Ca2BiBr in I41/amd by DFT-r2SCAN => volume 32.5 Å³/atom
Sr$_5$Pt$_2$Zn$_5$(20-3) surface in C2/m, No. 12 by DFT-r2SCAN => surface energy 0.59 J/m2
CsTa13GaBi4 in No. 10, (001) face by DFT-r2SCAN (remark: on the first side of (001), next to Bi and Cs) => barrier to splitting gaseous H2 in r2SCAN 1.57 eV, energy of H2's fragments side by side in r2SCAN 0.98 eV, transition-state energy for splitting H2 in r2SCAN 1.57 eV
La$_3$Bi$_5$O$_8$I$_4$Cl$_4$ in Pmm2, No. 25 by r²SCAN+rVV10 => volume 22.0 Å³/atom